Calculated properties

the O interstitial near the SiO2/4H-SiC(1-100) interface (5.5 Å into the 4H-SiC from interface 2, bonded to 1 C + 1 Si at charge 0, bonded to 4 Si at charge -2) was studied in TASK (remark: one site in one model; its depth differs with its charge; the same calculation in HSE06 missed its lab check), where its transition level above valence band of 4H-SiC (0/-2) equals 2.10 eV.